gas-phase dissociation SiF2(OtBu)⁻ → SiF2⁻ + OtBu / ωB97M-V//ωB97X-D3(BJ) (remark: not checked against measurements) / ΔE_diss(0 K): 4.64 eV